Calculated properties

We ran PET-OMAD-S (machine-learned potential) on SnGe$_3$ (space group P-4m2, tetragonal) (+1% biaxial strain in the (100) plane) and found that its E$_{strain}$ is 1.641 meV atom⁻¹ and its avg. in-plane stress (+ = tension) is 1.035 GPa.
We ran PBE on altaite (PbTe) (+1% biaxial strain in the (001) plane) and found that its E$_{strain}$ is 2.278 meV atom⁻¹ and its avg. in-plane stress (+ = tension) is 1.032 GPa.
We ran PBE on a two-dimensional structure of Fe$_2$SSe (+3% uniaxial strain along a shortest lattice vector, other dimensions held) and found that its E$_{strain}$ is 7.277 meV atom⁻¹ and its uniaxial stress (tension positive) is 2.314 N/m.
We ran rev-vdW-DF2 on a two-dimensional structure of WAsBr (-0.5% biaxial strain in its plane) and found that its E$_{strain}$ is 0.484 meV atom⁻¹ and its average in-plane stress σ$_{2D}$ (+ tensile, − compressive) is -0.593 N/m.
When a two-dimensional structure of Mo$_4$S$_6$TeSe (-1.5% biaxial strain in its plane) is calculated with PBEsol, the E$_{strain}$ is 7.198 meV atom⁻¹ and the average in-plane stress σ$_{2D}$ (+ tensile, − compressive) is -2.520 N/m.
We ran MACE-MPA-0 (machine-learned potential) on VTiO$_4$ (space group Cmmm, orthorhombic) (+2% biaxial strain in the (001) plane) and found that its E$_{strain}$ is 5.901 meV atom⁻¹ and its avg. in-plane stress (+ = tension) is 4.474 GPa.
When Ru$_2$AlKO$_6$ (space group Imm2, orthorhombic) (-1% biaxial strain in the (001) plane) is calculated with MACE-MPA-0 (machine-learned potential), the E$_{strain}$ is 1.740 meV atom⁻¹ and the avg. in-plane stress (+ = tension) is -2.514 GPa.
We ran BLYP on a two-dimensional structure of BiTeI (-1% biaxial strain in its plane) and found that its E$_{strain}$ is 1.084 meV atom⁻¹ and its average in-plane stress σ$_{2D}$ (+ tensile, − compressive) is -0.351 N/m.